First-principles data

r2SCAN run on Ce₂N₆TaU (P2₁/c) finished: density of states at the Fermi energy = 0.52 per eV per atom
r2SCAN run on CeFe₄Sb₁₂ skutterudite finished: density of states at the Fermi energy = 0.22 per eV per atom
r2SCAN run on LaRuZn₂ (Pnma) finished: density of states at the Fermi energy = 0.63 per eV per atom
r2SCAN run on La3Cu2Al3 (Cmcm) finished: density of states at the Fermi energy = 0.61 per eV per atom
r2SCAN run on CrIr₆W (P4/mmm) finished: density of states at the Fermi energy = 0.55 per eV per atom
r2SCAN run on Cu5Au6Al (P2/m) finished: density of states at the Fermi energy = 0.28 per eV per atom
r²SCAN+rVV10 run on Rb3AgU2Se6 (C2/m) finished: density of states at the Fermi energy = 0.18 per eV per atom
r2SCAN run on InPdPt₂Zn₂Zr₃ (Amm2) finished: density of states at the Fermi energy = 0.53 per eV per atom
r2SCAN run on VRhIr2 (Amm2) finished: density of states at the Fermi energy = 0.41 per eV per atom
r2SCAN run on NSb₂Sc₂Ti₂ (I4/mmm) finished: density of states at the Fermi energy = 0.48 per eV per atom
r2SCAN run on GeRu₅V₄ (P4/mmm) finished: density of states at the Fermi energy = 0.87 per eV per atom
r²SCAN+rVV10 run on Sn6PSe3S2 (C2/m) finished: density of states at the Fermi energy = 0.27 per eV per atom
r2SCAN run on Ca4Ni4Ge3 (Cmcm) finished: density of states at the Fermi energy = 0.42 per eV per atom
r2SCAN run on CHf₂S (R3m) finished: density of states at the Fermi energy = 0.084 per eV per atom
r²SCAN+rVV10 run on Ba₂SbZn (Amm2) finished: density of states at the Fermi energy = 0.46 per eV per atom
r2SCAN run on ZrPdCuZn (F-43m) finished: density of states at the Fermi energy = 0.70 per eV per atom